Simulation summary

r²SCAN gives the (001) surface of NbIr (space group P21/m) (4.9 Å film) a WF of 4.29 eV.

HISS gives HKSe3 (100) (space group P-1) (12.6 Å slab) an E_vac − E_CBM of 3.38 eV.

GGA-PBEsol predicts that a (001) film of C2Nb2V (~11 Å thick, indexed on the ordered crystal's axes, outermost V replaced by W) has an electronic density of states near the Fermi level (within about 0.2 eV) of 0.666 states/eV per atom.

r2SCAN+D3(BJ) predicts that AlB3N2P2 (space group Cm) has a 50th-percentile optical transition energy of 6.247 eV.

GGA-PBEsol predicts that Ag2GaInY4 (space group R-3m) (remark: without LO-TO splitting) has a highest phonon wavenumber at q = 0 (without LO–TO splitting) of 158 1/cm.

GAM predicts that substitutional Zr on the Au site in A15 AuTa3 (on 1 of 8 sublattice sites) has an electronic density of states near the Fermi level (within about 0.4 eV) of 1.066 states/eV per atom.

r2SCAN+rVV10 predicts that substitutional Se on the Cl site (site 2 of 4) in AlCl4Ga (space group P2_1/c) (on 1 of 16 sublattice sites) has a cell parameter a of 7.092 angstrom, a b-axis length of 9.439 angstrom, a unit cell dimension c of 11.67 angstrom, a mean distance between the dopant and the closest atom of 2.355 angstrom and a volume change per atom of 0.549 %.

HSE predicts that substitutional Pb on the Ta site in beta-NTa2 (on 1 of 18 sublattice sites) has a substitution energy E_sub of 5.17 eV.